Simulation summary

r²SCAN predicts that cobalt antimony sulfide (Pbca, #61) (temperature: 900, carriers: electrons, doping: 19) has an n-type power factor anisotropy at 900 K (AMSET, best-axis peak over worst-axis value at the same doping) of 1.3, a peak n-type ZT at 900 K with an assumed lattice thermal conductivity of 1.79, an electron deformation potential of 2.2 eV, a high-frequency dielectric constant used as input to AMSET of 21.0, a zero-frequency dielectric constant ε(0) given to AMSET of 26.4 and an effective polar-optical-phonon (POP) energy of 30 meV.